Simulation summary

[r2SCAN+rVV10] tetragonal YCeO2I2 (P4mm, No. 99): electron effective mass in the ab plane = 1.8 m_e
[r2SCAN] monoclinic IrBi2SrO6 (P21/c, No. 14): electron effective mass m_e* along the b direction = 3.9 m_e, electron effective mass in a direction tilted 10 degrees from the c axis = 11 m_e, electron effective mass m* along a direction tilted 10° from the reciprocal axis a* = 27 m_e
[r2SCAN+rVV10] monoclinic PaCrTe4 (C2/m, No. 12): electron effective mass m_e* along the b direction = 7.1 m_e, electron effective mass along [001] = 13 m_e
[r2SCAN+rVV10] monoclinic ReI3 (P21/m, No. 11): electron effective mass m_e* along the b direction = 5.7 m_e, electron effective mass along a direction 9° from [100] = 6.1 m_e, electron effective mass at 9° from the normal to the ab plane = 28 m_e
[r2SCAN+rVV10] rhombohedral TmKTe2 (R-3m, No. 166): electron effective mass in the ab plane = 0.40 m_e, electron effective mass along [001] = 0.74 m_e
[r2SCAN+rVV10] triclinic C20H28N8Na2NiO6 (P-1, No. 2): electron effective mass m_e* at 16° to [1−10] = 29 m_e, electron effective mass along a direction 27° from [100] = 42 m_e
[r2SCAN+U] Mn2Ti3O8 (C2/m): electron effective mass m_e* along the b direction = 1.6 m_e, electron effective mass in a direction tilted 2 degrees from the c axis = 1.7 m_e, electron effective mass m* along a direction tilted 2° from the reciprocal axis a* = 18 m_e
[r2SCAN+rVV10] monoclinic Np2LaTl3Te6 (C2/m, No. 12): electron effective mass along a = 0.40 m_e, electron effective mass m_e* along the b direction = 0.42 m_e, electron effective mass perpendicular to the ab plane = 33 m_e